According to RPBE//rev-vdW-DF2, the reaction Ir(CH2CHCHCH2)(Cp)* → Ir(CH2CHCCH2)(Cp)* + H* on Ir(211) precovered with 5.5 H per nm² (1.82 nm² cell) has a forward activation barrier from the adsorbed reactant of 0.77 eV and a TS energy vs. gas-phase reactant of -0.42 eV.
At the RPBE//rev-vdW-DF2 level, (CH3)2NNH2* dissociation to CH3N(CH2)NH2* + H* on CH2CHCHCH2/Ru(0001) with 2.0 CH2CHCHCH2 species/nm² (1.02 nm² cell) (remark: the reactant is unbound in this method, so this means little) shows a forward activation barrier from the adsorbed reactant of 0.75 eV.
At the r2SCAN+rVV10//rev-vdW-DF2 level, the decomposition of adsorbed SiH3N(CH3)2 to adsorbed SiH2N(CH3)2 and adsorbed H on silicon-terminated tetragonal MoSi2(112) with 16.9 extra silicon atoms preadsorbed per square nanometer (1.24 nm² cell) (remark: the same calculation in rev-vdW-DF2 missed its lab check on clean surfaces' barriers; the surface itself rearranges; the layer has a lower arrangement that the search missed; the layer rearranges into a lower form than its reference) shows a forward activation barrier from the adsorbed reactant of 1.09 eV.
According to rev-vdW-DF2, the reaction Al(EtCp)* → Al* + (EtCp)* on Al-terminated NiAl(100) (remark: this method missed its lab check; an adsorbate's ring lies on the surface, and has nearly left its metal; the barrier may be far too high, as the path may not begin at the reactant's lowest pose) has a forward activation barrier from the adsorbed reactant of 0.51 eV.
According to r2SCAN+rVV10//rev-vdW-DF2, loss of one H from SiHOC(CF3)(CHC(CF3)(O))* to form SiOC(CF3)(CHC(CF3)(O))* and H* on rhodium (100) (remark: the same calculation in rev-vdW-DF2 missed its lab check; further bonds break past the saddle) has a forward activation barrier from the adsorbed reactant of 0.63 eV.
At the RPBE//rev-vdW-DF2 level, F loss from WOF4* to give WOF3* and F* on the Si-terminated (112) facet of tetragonal-phase WSi2 already covered by 14.5 F adatoms per nm² (1.24 nm² cell) (remark: the surface itself rearranges; the layer has a lower arrangement that the search missed; the layer rearranges into a higher form than its reference, and a lower one may exist; may include a further rebuilding of the surface; the reactant is unbound in this method, so this means little) shows a forward activation barrier from the adsorbed reactant of 2.71 eV.
According to r2SCAN+rVV10//rev-vdW-DF2, the reaction cyclo[CH2CHCHCH2CHCHCHCH]* → cyclo[CCH2CHCHCHCHCH2CH]* + H* on Al/Cu-terminated θ-CuAl2(101) (remark: the same calculation in rev-vdW-DF2 missed its lab check; the surface itself rearranges) has a forward activation barrier from the adsorbed reactant of 1.13 eV.
At the r2SCAN+rVV10//rev-vdW-DF2 level, the dissociation of adsorbed AlH(CH3)2Cl into adsorbed AlH(CH3)Cl and CH3 on the Al-terminated Ni2Al3(10-11) surface (remark: the same calculation in rev-vdW-DF2 missed its lab check) shows a forward activation barrier from the adsorbed reactant of 0.27 eV.
According to r2SCAN+rVV10//rev-vdW-DF2, the dissociation of adsorbed MoO2I2 into adsorbed MoO2I and I on Mo(111) (remark: the same calculation in rev-vdW-DF2 missed its lab check; a bond is so stretched that an adsorbate may be little more than its pieces; it probably has a faster way to split) has a forward activation barrier from the adsorbed reactant of 0.58 eV.
At the optB88-vdW//rev-vdW-DF2 level, the formation of SiH2CH3* and H* from SiH3CH3* on the Co/Si-terminated CoSi(100) slab with CH2CHCH2 preadsorbed at a surface density of 3.4 nm⁻² (1.17 nm² cell) (remark: the same calculation in rev-vdW-DF2 missed its lab check on clean surfaces' barriers; the layer rearranges into a higher form than its reference, and a lower one may exist; the barrier may be too high, as the path starts above the reactants' lowest state) shows a forward activation barrier from the adsorbed reactant of 0.41 eV and a reverse activation energy relative to the separately adsorbed products of 0.36 eV.
At the r2SCAN+rVV10//rev-vdW-DF2 level, surface Co(CO)3(NO) splitting into Co(CO)3 and NO, all adsorbed, on Al/Co-terminated CoAl(110) precovered with 3.3 C2H5 per nm² (0.91 nm² cell) (remark: the same calculation in rev-vdW-DF2 missed its lab check on clean surfaces' barriers; the energy of spin polarization is rev-vdW-DF2's; the barrier may be too high, as the path starts above the reactants' lowest state; the program warned about an electronic state; the slab's lower magnetic state isn't used) shows a forward activation barrier from the adsorbed reactant of 1.14 eV.